GaAs (F-43m, cubic), As-site Te in the core of the 90° As-core Shockley partial, Burgers vector 1/6⟨112⟩, line along ⟨110⟩, glide plane (111), core structure: glide set, with the double-period reconstruction, one defect per 16.0 Å of line by DFT-r2SCAN (remark: not checked against measurements; includes the potential of a charged line, which depends on the cell) → +1/-1 charge-state transition energy at the dislocation core, referenced to the bulk valence band edge 0.30 eV, -1/-2 charge-state transition energy at the dislocation core, referenced to the bulk valence band edge 0.48 eV, -2/-3 charge-state transition energy at the dislocation core, referenced to the bulk valence band edge 0.70 eV
Si (Fd-3m, cubic), gold impurity on a silicon site at a pure-edge Lomer dislocation, Burgers vector 1/2⟨110⟩, line along ⟨110⟩, glide plane (001), core structure: 5/7 ring, one defect per 15.4 Å of line by DFT-r2SCAN (remark: not checked against measurements; the crystal between the cell's cores is strongly sheared) → 0/-1 charge-state transition energy at the dislocation core, referenced to the bulk valence band edge 0.30 eV, charge transition level ε(+1/0) in the bulk, relative to the VBM 0.14 eV, charge transition level ε(0/-1) in the bulk, relative to the VBM 0.50 eV
SiC (P63mc, hexagonal), H interstitial at the Si-core 90° basal Shockley partial dislocation, 4H polytype, Burgers vector 1/3⟨1-100⟩, line along ⟨11-20⟩, glide plane (0001), core structure: glide set, with the single-period reconstruction, one defect per 12.3 Å of line by DFT-r2SCAN (remark: not checked against measurements) → +1/0 charge-state transition energy at the dislocation core, referenced to the bulk valence band edge 1.41 eV, 0/-1 charge-state transition energy at the dislocation core, referenced to the bulk valence band edge 1.59 eV, charge transition level ε(+1/-1) in the bulk, relative to the VBM 1.35 eV
GaN (P63mc, hexagonal), Ga vacancy at the threading edge (a-type) dislocation, Burgers vector 1/3⟨11-20⟩, line along [0001], glide plane (1-100), core structure: 5/7 ring, one defect per 10.4 Å of line by HSE06 on r2SCAN geometries (remark: not checked against measurements) → charge transition level ε(-1/-2) in the bulk, relative to the VBM 1.78 eV, charge transition level ε(-2/-3) in the bulk, relative to the VBM 2.27 eV